Calculated properties

crystal & theory & remark & result \\
\hline
SnSe2/MoSeTe heterobilayer & r2SCAN+rVV10 with HSE06 band edges & unreliable, as it has next to no gap; this method failed a lab check: barrier for holes & VBO (MoSeTe relative to SnSe2) 1.098 eV \\
HfRu(100)/Ba3Nb2O8(01-12) interface & r2SCAN+rVV10 & - & minimum interfacial distance 2.05 Å; interface dipole 2.13 eV \\